Crystal, Symmetry, Case, Method, Remark, Result
UGe3, "Pm-3m, #221", -, PBEsol+SOC, -, N(E) within ~0.2 eV of E_F 1.192 states/eV per atom; mean magnitude of the group velocity on the Fermi surface 2.520 10⁵ m/s
ordered PbS0.2Se0.4Te0.4(010), "C2/m, #12", film thickness 4.4 Å, DFT-PBEsol, -, IP 4.70 eV
RhPSe(110), "P213, #198", film thickness 8.2 Å, DFT-PBEsol, -, workfunction 4.65 eV
AlCr4W, "F-43m, #216", "Mn_Cr, substitution level 1/16", vdW-DF-C09, doubtful: it includes the strain energy of another functional's geometry, energy of substitution -0.18 eV
Nb2In, I4/mmm, -, DFT (r2SCAN), -, a 3.498 Å; c-axis lattice parameter 9.491 Å
Ni4CoSc5, "P4/mmm, #123", -, MACE-MPA-0 (machine-learned potential), -, B_0 111 GPa
BaLa5Sb6, C2/m, -, hybrid DFT (HSE06), -, calculated VBM–CBM gap 0.00 eV
HgZn7S4Te4, P3m1, "P substituting for Te (site 4 of 4), 1 in 12", DFT (r2SCAN), doubtful, total magnetization of the cell 0.311 μB; max. atomic spin moment m_s 0.055 μB